At the rev-vdW-DF2 level, atomic O adsorbed on Al-terminated RuAl(100) precovered with 16.7 O per nm² (1.07 nm² surface supercell) (remark: the surface itself rearranges; the layer rearranges into a lower form than its reference; the layer has a lower arrangement that the search missed) shows a d_min(O–Al), adsorbate O to surface Al of 1.72 Å. According to rev-vdW-DF2, CH3OH adsorbed on Al-terminated θ-CuAl2(001) has a d_min(O–Al), adsorbate O to surface Al of 2.00 Å, an intramolecular C–H bond length of the adsorbed species of 1.10 Å, an intramolecular C–O bond length of the adsorbed species of 1.46 Å and an intramolecular O–H bond length of the adsorbed species of 1.00 Å. At the r²SCAN+rVV10 level, OH adsorbed on the clean AlN(10-10) surface (molecularly adsorbed at 1.08 per nm²) shows a d_min(O_ads-Al_surf) of 1.72 Å and a largest O-H bond length change upon adsorption of -0.013 Å. According to rev-vdW-DF2, H2O adsorbed on bare NiAl(110) (coverage 1.08 per nm², intact) has a d_min(O_ads-Al_surf) of 2.07 Å.